Calculated properties

formula  space group  system  method  result
AsSe2  C2, No. 5  -  HSE06+D3  computed Eg^dir 2.165 eV
CuAl4  R-3m, No. 166  -  EAM (force field)  V/N 14.8 Å³ per atom
RaO (radium oxide)  P63/mmc, No. 194  (11-20)-oriented surface, 3.9 Å film  DFT-HSE06  specific surface energy 0.23 J m⁻²
K2CuNbSe4  Fddd  -  r2SCAN+rVV10  computed energy gap 1.86 eV